Computed values

Crystal	Space group	System	Method	ΔH_sol(Sn on Si site) [eV]	Si-site substitutional solution enthalpy of Sn at solute saturation [eV]	Relaxation volume of Sn on the Si site [Å³]	Eb(Sn_Si–vacancy) [eV]
A15 Mo3Si	Pm-3n	dilute Sn solute	r2SCAN meta-GGA	0.51	0.51	8.1	0.33